Simulation summary

At the r2SCAN level, a Ga atom (bonded to 5 O at 1.86 to 2.06 Å) in a-Ga-Zn-O (cation ratio Ga:Zn = 5:1) (quenched structure 2, no defects) (remark: such values missed their lab check; a learned potential made the glass) shows a quadrupole interaction constant C_Q of the ⁷¹Ga nucleus of -17.2 MHz and a quadrupolar asymmetry of 0.51.
At the HSE06 on r²SCAN geometries level, a Ga atom (bonded to 5 O at 1.85 to 2.11 Å) in amorphous Ga2O3 (defect-free, quenched sample 1) (remark: such values missed their lab check; a learned potential made the glass) shows a quadrupole interaction constant C_Q of the ⁷¹Ga nucleus of -21.6 MHz.
According to HSE06 on r²SCAN geometries, a Ga atom (bonded to 4 O at 1.81 to 1.90 Å) (the higher in coupling of 2 such) in amorphous InGaZnO4 with a low mass density of 4.75 g cm⁻³ (quenched structure 8, no defects) (remark: such values missed their lab check; a learned potential made the glass) has a quadrupole interaction constant C_Q of the ⁷¹Ga nucleus of 27.1 MHz.
At the r2SCAN level, a Ga atom (bonded to 4 O at 1.82 to 1.96 Å) in a-In-Ga-O (cation ratio In:Ga = 1:1) (quenched structure 1, no defects) (remark: such values missed their lab check; a learned potential made the glass) shows a quadrupole interaction constant C_Q of the ⁷¹Ga nucleus of 24.2 MHz and a quadrupolar asymmetry of 0.75.
At the HSE06 on r²SCAN geometries level, a Ga atom (bonded to 4 O at 1.83 to 1.86 Å) (the highest in coupling of 3 such) in a-InGaZnO (In:Ga:Zn = 2:2:1) (quenched structure 8, no defects) (remark: such values missed their lab check; a learned potential made the glass) shows a quadrupole interaction constant C_Q of the ⁷¹Ga nucleus of 12.1 MHz.
According to HSE06 on r²SCAN geometries, a Ga atom (bonded to 5 O; 3.97 Å from the defect) at an O vacancy holding two H (charge 0; as two H on metals; the missing O was bonded to 2 In and 1 Zn; nearest metals In at 2.0 Å, Zn at 2.3 Å, In at 2.4 Å, Ga at 2.8 Å and Ga at 3.4 Å) in a-InGaZnO (In:Ga:Zn = 3:2:1) (remark: such values missed their lab check; a learned potential made the glass) has a quadrupole interaction constant C_Q of the ⁷¹Ga nucleus of 12.4 MHz.
According to r²SCAN with semicore states, a Ga atom (bonded to 6 O at 1.89 to 2.16 Å) in amorphous In-Ga oxide (In:Ga = 1:5) (defect-free, quenched sample 1) (remark: such values missed their lab check; a learned potential made the glass) has a quadrupole interaction constant C_Q of the ⁷¹Ga nucleus of -5.3 MHz.
At the r2SCAN level, a Ga atom (bonded to 4 O; 3.74 Å from the defect) at interstitial H (charge -1; as H on metal; nearest metals Ga at 1.6 Å, Zn at 2.1 Å, Ga at 2.6 Å, Zn at 2.7 Å and Ga at 3.1 Å) in a-InGaZnO (In:Ga:Zn = 1:1:2) (remark: such values missed their lab check; a learned potential made the glass; usually not the lowest form at this charge) shows a quadrupole interaction constant C_Q of the ⁷¹Ga nucleus of 14.0 MHz and a quadrupolar asymmetry of 0.71.
According to r2SCAN, a Ga atom (bonded to 4 O at 1.85 to 1.89 Å) in amorphous Ga-Zn oxide (Ga:Zn = 2:1) (defect-free, quenched sample 1) (remark: such values missed their lab check; a learned potential made the glass) has a quadrupole interaction constant C_Q of the ⁷¹Ga nucleus of -9.3 MHz and a quadrupolar asymmetry of 0.72.
According to r2SCAN, a Ga atom (bonded to 4 O at 1.84 to 1.89 Å) (the higher in coupling of 2 such) in a-Ga-Zn-O (cation ratio Ga:Zn = 1:1) (quenched structure 2, no defects) (remark: such values missed their lab check; a learned potential made the glass) has a quadrupole interaction constant C_Q of the ⁷¹Ga nucleus of 12.5 MHz and a quadrupolar asymmetry of 0.20.
According to HSE06 on r²SCAN geometries, a Ga atom (bonded to 4 O; 2.45 Å from the defect) at interstitial H (charge -1; as a hydroxyl; nearest metals Zn at 2.3 Å, Ga at 2.5 Å, Ga at 2.5 Å, Zn at 2.6 Å and Zn at 2.8 Å) in a-InGaZnO (In:Ga:Zn = 2:1:2) (remark: such values missed their lab check; a learned potential made the glass; metals trap two of the electrons, and in HSE06 such forms are almost never as stable as charge +1) has a quadrupole interaction constant C_Q of the ⁷¹Ga nucleus of 13.3 MHz.
According to LAK on r²SCAN geometries, a Ga atom (bonded to 4 O and 1 H; to 4 O without the defect; 2.06 Å from the defect) at interstitial H (charge -1; as H on metal; nearest metals In at 1.9 Å, Ga at 2.0 Å, Ga at 2.1 Å, Ga at 2.8 Å and Zn at 3.4 Å) in a-InGaZnO (In:Ga:Zn = 4:2:3) (remark: such values missed their lab check; a learned potential made the glass; usually not the lowest form at this charge) has a quadrupole interaction constant C_Q of the ⁷¹Ga nucleus of 19.6 MHz.
According to HSE06 on r²SCAN geometries, a Ga atom (bonded to 4 O; 3.45 Å from the defect) at an O vacancy (charge 0; the missing O was bonded to 2 In and 2 Zn; nearest metals In at 1.3 Å, In at 1.8 Å, Zn at 2.3 Å, Zn at 2.7 Å and Ga at 3.5 Å) in a-InGaZnO (In:Ga:Zn = 2:1:1) (remark: such values missed their lab check; a learned potential made the glass; includes a lasting rearrangement of the glass) has a quadrupole interaction constant C_Q of the ⁷¹Ga nucleus of -31.0 MHz.
According to r²SCAN with semicore states, a Ga atom (bonded to 4 O at 1.83 to 1.86 Å) in amorphous In-Ga-Zn oxide (In:Ga:Zn = 5:1:3) (defect-free, quenched sample 2) (remark: such values missed their lab check; a learned potential made the glass) has a quadrupole interaction constant C_Q of the ⁷¹Ga nucleus of 11.7 MHz.
At the HSE06 on r²SCAN geometries level, a Ga atom (bonded to 4 O at 1.84 to 1.87 Å) in amorphous In-Ga-Zn oxide (In:Ga:Zn = 3:1:2) (defect-free, quenched sample 6) (remark: such values missed their lab check; a learned potential made the glass) shows a quadrupole interaction constant C_Q of the ⁷¹Ga nucleus of 9.0 MHz.
At the r2SCAN level, a Ga atom (bonded to 4 O; 3.95 Å from the defect) at an O vacancy (charge 0; the missing O was bonded to 1 In and 2 Ga; nearest metals Ga at 1.6 Å, Ga at 1.7 Å, In at 2.0 Å, Ga at 3.0 Å and Ga at 3.3 Å) in a-InGaZnO (In:Ga:Zn = 1:4:1) (remark: such values missed their lab check; a learned potential made the glass) shows a quadrupole interaction constant C_Q of the ⁷¹Ga nucleus of 17.7 MHz and a quadrupolar asymmetry of 0.69.
At the r2SCAN level, a Ga atom (bonded to 5 O at 1.87 to 2.17 Å) in amorphous In-Ga-Zn oxide (In:Ga:Zn = 1:2:1) (defect-free, quenched sample 1) (remark: such values missed their lab check; a learned potential made the glass) shows a quadrupole interaction constant C_Q of the ⁷¹Ga nucleus of 6.5 MHz and a quadrupolar asymmetry of 0.57.
At the HSE06 on r²SCAN geometries level, a Ga atom (bonded to 4 O; 3.78 Å from the defect) at an O vacancy holding one H (charge -1; as H on metal; the missing O was bonded to 1 Ga and 2 Zn; nearest metals Ga at 1.5 Å, Zn at 1.7 Å, Zn at 1.8 Å, Zn at 2.7 Å and Ga at 3.3 Å) in a-InGaZnO (In:Ga:Zn = 1:3:6) (remark: such values missed their lab check; a learned potential made the glass; metals trap two of the electrons, and in HSE06 such forms are almost never as stable as charge +1) shows a quadrupole interaction constant C_Q of the ⁷¹Ga nucleus of -8.1 MHz.
According to r2SCAN, a Ga atom (bonded to 4 O at 1.81 to 1.90 Å) (the lower in coupling of 2 such) in amorphous In-Ga-Zn oxide (In:Ga:Zn = 1:3:2) (defect-free, quenched sample 7) (remark: such values missed their lab check; a learned potential made the glass) has a quadrupole interaction constant C_Q of the ⁷¹Ga nucleus of 10.5 MHz and a quadrupolar asymmetry of 0.88.
At the HSE06 on r²SCAN geometries level, a Ga atom (bonded to 4 O; 3.91 Å from the defect) at an O vacancy (charge +2; the missing O was bonded to 1 In, 1 Ga and 1 Zn; nearest metals Ga at 1.9 Å, In at 2.1 Å, Zn at 2.3 Å, Zn at 3.2 Å and Zn at 3.3 Å) in amorphous In-Ga-Zn oxide (In:Ga:Zn = 1:1:4) (remark: such values missed their lab check; a learned potential made the glass; includes a lasting rearrangement of the glass) shows a quadrupole interaction constant C_Q of the ⁷¹Ga nucleus of -10.4 MHz.
According to HSE06 on r²SCAN geometries, a Ga atom (bonded to 4 O; 3.53 Å from the defect) at an O vacancy (charge 0; the missing O was bonded to 3 In; nearest metals In at 1.9 Å, In at 1.9 Å, In at 2.0 Å, Ga at 3.5 Å and In at 3.8 Å) in a-InGaZnO (In:Ga:Zn = 3:1:1) (remark: such values missed their lab check; a learned potential made the glass) has a quadrupole interaction constant C_Q of the ⁷¹Ga nucleus of -21.7 MHz.